Simulation summary

Tl2InTiCl6 in R-3, S substituting for Cl, 1 in 18 | HISS | calculated gap between the highest occupied and lowest unoccupied levels 2.756 eV | cell spin magnetic moment 2 μ_B | maximum site-projected spin moment 0.885 μ_B